rocksalt rubidium fluoride, (001) surface plane, 16.8 Å thick film by WC → CBM depth below vacuum 0.75 eV